Simulation summary

[HSEsol+SOC] zirconium platinum selenide Zr2Pt3Se10 (space group C2/m), two-dimensional structure, 2 layers: calculated direct gap Eg,dir = 1.094 eV
[PET-MAD-S 1.6+D3(BJ) (machine-learned potential)] sodium thallium iodide Na4TlI5 (space group Immm): bulk elastic modulus = 19 GPa
[r²SCAN+D3(BJ)] Zr-Cu-Zn compound ZrCu2Zn (space group Fm-3m): N(E) within ~0.2 eV of EF = 0.304 states/eV per atom, ⟨vF⟩ = 5.996 10⁵ m/s
[HSEsol] ordered In1.5Al0.5NAs (space group Pm), neutral As_In center (site 2 of 6), 32-atom cell: N(E) within ~0.4 eV of EF = 0.040 states/eV per atom